With PBEsol+D3, we obtain for Ca6S2OCl6 in P-31m a bulk modulus of 35 GPa.

With r2SCAN meta-GGA, we obtain for a (100)-oriented surface of ZrS₂ (zirconium(IV) sulfide) in P2₁/m (slab thickness = 9.6 Å) a CBM depth below vacuum of 4.86 eV.

Calculations on a neutral missing barium atom in Ba₂TiTaO₆ in Fm3̄m (pure-element reservoirs, 40-atom supercell) with DFT-LDA (remark: doubtful: it includes the strain energy of another functional's geometry) yield a ΔE_f of 4.38 eV.

With r2SCAN+SOC, we obtain for a (112̄0)-oriented surface of CdZn₂STe₂ in P3m1 (slab thickness = 8.5 Å) a CBM depth below vacuum of 3.64 eV.

Calculations on a (0001)-oriented film of Mg₄IrCu₂ (approximately 14 Å thick, indexed in the ordered unit cell, with Cd on the outermost Mg sites) with v2-sregTM yield an electron work function of 4.03 eV.

Calculations on RuPt₇Al₈ in Pm3̄m with DFT (PBEsol) yield a formation energy per atom of -0.92 eV per atom.

With MS0, we obtain for a (101̄0)-oriented surface of CaIrSn in P6̄2m (slab thickness = 18.6 Å) (remark: doubtful: it includes the strain energy of another functional's geometry) a surface energy γ of 1.23 J/m^2.

Calculations on a (100)-oriented surface of TiNb₄Ge₃ in I4/mcm (slab thickness = 10.1 Å) with DFT (PBEsol) yield an electron work function of 4.41 eV.

Calculations on Rb₄Mg₂IClBr₆ in C2/m with PET-OMAD-S (machine-learned potential) yield a formation energy per atom of -1.74 eV per atom.

Calculations on HfPdZn₂ in F4̄3m with r2SCAN meta-GGA yield a density of electronic states g(E) within roughly 0.2 eV on either side of the Fermi level of 0.376 states/eV per atom and a mean Fermi velocity ⟨v_F⟩ of 5.163 10⁵ m/s.

Calculations on arsenic-site titanium in Ag₃AsO₄ (silver orthoarsenate) in P4̄3n (1 in every 4 substituted) with MS-PBEl yield a density of electronic states g(E) within roughly 0.4 eV on either side of the Fermi level of 0.406 states/eV per atom.

Calculations on a neutral missing calcium atom in Ca₂CoNi₃P₄ in P4̄m2 (40 atoms/cell) with r2SCAN meta-GGA yield a mean outward NN displacement Δr around the defect of -0.023 angstrom and a maximum host-atom displacement Δr_max of 0.049 angstrom.

Calculations on BaIrGeO₆ in P312 with DFT (PBEsol) (remark: not the ground state) yield a density of electronic states g(E) within roughly 0.2 eV on either side of the Fermi level of 0.638 states/eV per atom, an electron spin polarization in an energy window around E_F of 34.53 % and a largest on-site spin moment of 0.715 μB.

With SevenNet-0 (machine-learned potential), we obtain for HfNi₃Ge₂ in P6₃/mmc a bulk modulus of 158 GPa.

With r2SCAN+D3(BJ)-ATM, we obtain for gallium-site calcium (4-fold site) in β-gallia in C2/m (1 in every 12 substituted) a total magnetic moment per cell of 1 μB and a largest on-site spin moment of 0.196 μB.

Calculations on a neutral missing sulfur atom in Zr₃SSe₅ in P3m1 (36 atoms/cell) with HSE06+D3(BJ) (remark: doubtful: the moment doesn't fit the electron count, so bands are partly filled on this k-mesh) yield a computed E_LUMO − E_HOMO of 0.000 eV, a total magnetic moment per cell of 1.5 μB and a largest on-site spin moment of 0.189 μB.